AlBiS (space group C2/m, No. 12) / r2SCAN+rVV10 / zz component of the Bi electric-field-gradient tensor in its principal axis system -61.7 ×10²¹ V/m² / Bi-site field-gradient asymmetry parameter 0.55 / Bi NQCC (absolute value) 630 MHz / highest Bi NQR frequency 102 MHz / zz component of the Al electric-field-gradient tensor in its principal axis system -2.81 ×10²¹ V/m² / Al-site field-gradient asymmetry parameter 0.33
AlB₄CrFe₂ (space group Pmmm, No. 47) / DFT-r2SCAN / zz component of the Cr electric-field-gradient tensor in its principal axis system -1.48 ×10²¹ V/m² / Cr-site field-gradient asymmetry parameter 0.87 / Cr NQCC (absolute value) 5.37 MHz / highest Cr NQR frequency 3.00 MHz / zz component of the Fe electric-field-gradient tensor in its principal axis system 1.95 ×10²¹ V/m² / Fe-site field-gradient asymmetry parameter 0.56
Tl3AgZr2Se6 (space group C2/m) / r2SCAN+rVV10 / zz component of the Ag electric-field-gradient tensor in its principal axis system -2.33 ×10²¹ V/m² / Ag-site field-gradient asymmetry parameter 0.78 / zz component of the Zr electric-field-gradient tensor in its principal axis system -1.80 ×10²¹ V/m² / Zr-site field-gradient asymmetry parameter 0.13 / Zr NQCC (absolute value) 7.68 MHz / highest Zr NQR frequency 2.30 MHz
CaIr₂O₆ (space group P3̄1m, No. 162) / DFT-r2SCAN / zz component of the Ca electric-field-gradient tensor in its principal axis system -0.96 ×10²¹ V/m² / Ca-site field-gradient asymmetry parameter 0.21 / Ca NQCC (absolute value) 0.944 MHz / highest Ca NQR frequency 0.201 MHz / zz component of the O electric-field-gradient tensor in its principal axis system 6.62 ×10²¹ V/m² / O-site field-gradient asymmetry parameter 0.89
BiIn₂Mg (space group P4/mmm, No. 123) / r2SCAN+rVV10 / zz component of the Mg electric-field-gradient tensor in its principal axis system 1.09 ×10²¹ V/m² / Mg-site field-gradient asymmetry parameter 0.00 / Mg NQCC (absolute value) 5.26 MHz / highest Mg NQR frequency 1.58 MHz / zz component of the In electric-field-gradient tensor in its principal axis system 6.29 ×10²¹ V/m² / In-site field-gradient asymmetry parameter 0.80
defect chalcopyrite CdGa2Se4 (space group I-4) / r2SCAN+rVV10 / zz component of the Cd electric-field-gradient tensor in its principal axis system 2.47 ×10²¹ V/m² / Cd-site field-gradient asymmetry parameter 0.00 / zz component of the Se electric-field-gradient tensor in its principal axis system -17.3 ×10²¹ V/m² / Se-site field-gradient asymmetry parameter 0.72
AgAl₆La₂Si₄ (space group R3̄m, No. 166) / DFT-r2SCAN / zz component of the La electric-field-gradient tensor in its principal axis system 0.38 ×10²¹ V/m² / La-site field-gradient asymmetry parameter 0.00 / La NQCC (absolute value) 1.91 MHz / highest La NQR frequency 0.408 MHz / zz component of the Ag electric-field-gradient tensor in its principal axis system 1.67 ×10²¹ V/m² / Ag-site field-gradient asymmetry parameter 0.00
Ba3YU2O9 (space group Cm) / r2SCAN+U / zz component of the Y electric-field-gradient tensor in its principal axis system -1.92 ×10²¹ V/m² / Y-site field-gradient asymmetry parameter 0.71
MgOSc₂Ti (space group P4/mmm, No. 123) / DFT-r2SCAN / zz component of the O electric-field-gradient tensor in its principal axis system 0.98 ×10²¹ V/m² / O-site field-gradient asymmetry parameter 0.00 / O NQCC (absolute value) 0.606 MHz / highest O NQR frequency 0.182 MHz
Pd₅PtSb₂ (space group Pbam, No. 55) / DFT-r2SCAN / zz component of the Sb electric-field-gradient tensor in its principal axis system 0.85 ×10²¹ V/m² / Sb-site field-gradient asymmetry parameter 0.18 / Sb NQCC (absolute value) 11.2 MHz / highest Sb NQR frequency 3.33 MHz
Au₉Mg₃Y₂ (space group C222, No. 21) / DFT-r2SCAN / zz component of the Y electric-field-gradient tensor in its principal axis system 2.42 ×10²¹ V/m² / Y-site field-gradient asymmetry parameter 0.04
Mg2TaAlB8 (space group P6/mmm) / DFT-r2SCAN / zz component of the Mg electric-field-gradient tensor in its principal axis system 0.13 ×10²¹ V/m² / Mg-site field-gradient asymmetry parameter 0.00 / Mg NQCC (absolute value) 0.614 MHz / highest Mg NQR frequency 0.184 MHz / zz component of the Ta electric-field-gradient tensor in its principal axis system 9.69 ×10²¹ V/m² / Ta-site field-gradient asymmetry parameter 0.00
IrSeSi (space group P2₁/c, No. 14) / DFT-r2SCAN / zz component of the Si electric-field-gradient tensor in its principal axis system -7.29 ×10²¹ V/m² / Si-site field-gradient asymmetry parameter 0.36 / zz component of the Se electric-field-gradient tensor in its principal axis system 4.75 ×10²¹ V/m² / Se-site field-gradient asymmetry parameter 0.86
Sc₂YZn₂ (space group Cmcm, No. 63) / DFT-r2SCAN / zz component of the Y electric-field-gradient tensor in its principal axis system 2.70 ×10²¹ V/m² / Y-site field-gradient asymmetry parameter 0.30
CuPdSe (space group C2/m, No. 12) / DFT-r2SCAN / zz component of the Cu electric-field-gradient tensor in its principal axis system -3.10 ×10²¹ V/m² / Cu-site field-gradient asymmetry parameter 0.59 / Cu NQCC (absolute value) 16.5 MHz / highest Cu NQR frequency 8.72 MHz / zz component of the Se electric-field-gradient tensor in its principal axis system 6.08 ×10²¹ V/m² / Se-site field-gradient asymmetry parameter 0.50
CsNa₅Te₃ (space group Cmcm, No. 63) / r2SCAN+rVV10 / zz component of the Cs electric-field-gradient tensor in its principal axis system 4.61 ×10²¹ V/m² / Cs-site field-gradient asymmetry parameter 0.40 / Cs NQCC (absolute value) 0.382 MHz / highest Cs NQR frequency 0.081 MHz